Crystal & Space group & Case & Functional & Remark & Result \\
\hline
Sn$_2$GeSi$_9$ & Pmm2 & P$_\text{Si}$ center (site 4 of 9), on 1 of 36 sublattice sites & DFT-HSE06 & - & theoretical gap between filled and empty levels 0.000 eV \\
Ba$_2$ZnSn & P2$_1$/m & - & DFT-PBEsol & - & theoretical gap between filled and empty levels 0.000 eV \\
magnesium aluminate & Cmcm & Pt$_\text{Al}$ center, on 1 of 12 sublattice sites & DFT-r2SCAN & - & theoretical gap between filled and empty levels 0.930 eV \\
MgPb$_2$Sn$_2$S$_5$ & R3m & - & r2SCAN+rVV10 & - & theoretical gap between filled and empty levels 0.021 eV \\
pyrite-type PdN2 & Pa-3 & Hf substituting for Pd, 1 in 8 & TPSS & - & theoretical gap between filled and empty levels 0.000 eV \\
AgCuAsO$_4$ & I$\bar{4}$ & Pt$_\text{Ag}$ center, on 1 of 4 sublattice sites & HISS & - & theoretical gap between filled and empty levels 0.000 eV; net spin moment of the cell 3 μB; largest spin moment on one atom 0.811 μB \\
Fr2NbSeBr5 & I4mm & neutral Br-on-Nb antisite, 36-atom cell & DFT-HSE06 & - & theoretical gap between filled and empty levels 1.172 eV \\
Cd$_8$Se$_3$Te$_5$ & P3m1 & - & DFT-PBEsol & - & theoretical gap between filled and empty levels 0.198 eV \\
InGa$_3$Se$_4$ & Pmm2 & Ga$_\text{In}$ (q = 0) center, 32-atom supercell & rVV10 & - & theoretical gap between filled and empty levels 0.170 eV \\
2H-silver aluminate & - & Ni$_\text{Ag}$ center, on 1 of 8 sublattice sites & SCAN+rVV10 & - & theoretical gap between filled and empty levels 0.177 eV \\
Nb$_2$AsP & C2 & W$_\text{Nb}$ center (site 3 of 5), on 1 of 16 sublattice sites & DFT-r2SCAN & doubtful & theoretical gap between filled and empty levels 0.000 eV \\
Al$_5$As$_3$Se$_3$ & Pm & V$_\text{As}$ (q = 0) center (site 2 of 2), 33-atom supercell & DFT-PBEsol & - & theoretical gap between filled and empty levels 0.135 eV \\
Ga$_2$Al$_3$N$_5$ & R3m & V$_\text{N}$ (q = 0) center (site 3 of 5), 40-atom supercell & DD-RSH-CAM & - & theoretical gap between filled and empty levels 0.000 eV \\
B$_5$P$_2$AsSb$_2$ & R3m & Sn$_\text{Sb}$ center (site 2 of 2), on 1 of 6 sublattice sites & DFT-r2SCAN & - & theoretical gap between filled and empty levels 0.000 eV \\
Y$_4$CSn$_2$ & I4/mmm & V$_\text{C}$ (q = 0) center, 35-atom supercell & DFT-HSE06 & doubtful: the moment doesn't fit the electron count, so bands are partly filled on this k-mesh & theoretical gap between filled and empty levels 0.000 eV; net spin moment of the cell 1 μB; largest spin moment on one atom 0.070 μB \\
ZrSnS$_4$ & Pmn2$_1$ & - & DFT (LDA) & - & theoretical gap between filled and empty levels 0.000 eV \\
TiSnSe$_4$ & P2/c & Te$_\text{Se}$ center (next to 2 Sn and 1 Ti), 12.5% Te doping & r2SCAN+D3(BJ) & - & theoretical gap between filled and empty levels 0.000 eV \\
Cd$_3$HgS$_3$Se & R3m & Ga$_\text{Hg}$ center, on 1 of 4 sublattice sites & DFT-PBEsol & - & theoretical gap between filled and empty levels 0.000 eV; theoretical widest gap near the Fermi level 0.213 eV \\
RbUO$_3$ & Pm$\bar{3}$m & Na$_\text{Rb}$ center, on 1 of 8 sublattice sites & DFT-HSE06 & - & theoretical gap between filled and empty levels 3.404 eV; net spin moment of the cell 8 μB; largest spin moment on one atom 0.874 μB \\
trigonal InGaAl₄As₆ & P3m1, trigonal & neutral vacant As site (site 3 of 6), 48-atom cell & DFT (LDA) & doubtful: the moment doesn't fit the electron count, so bands are partly filled on this k-mesh & theoretical gap between filled and empty levels 0.000 eV \\
CdSnGeO$_5$ & C2/c & V$_\text{Sn}$ (q = 0) center, 32-atom supercell & DD-PBE0 & - & theoretical gap between filled and empty levels 0.000 eV; net spin moment of the cell 4 μB; largest spin moment on one atom 0.909 μB \\
Si$_6$CGe$_5$ & C2 & B$_\text{Si}$ center (site 2 of 3), on 1 of 24 sublattice sites & GFN1-xTB (tight binding) & - & theoretical gap between filled and empty levels 0.000 eV \\
In$_4$PAs$_2$Sb & P1 & V$_\text{In}$ (q = 0) center (next to 2 As and 2 Sb), 32-atom supercell & DFT-r2SCAN & - & theoretical gap between filled and empty levels 0.000 eV \\
In2PAs & R3 & Sb substituting for As (site 1 of 2), 1 in 8 & DFT-HSE06 & - & theoretical gap between filled and empty levels 0.089 eV \\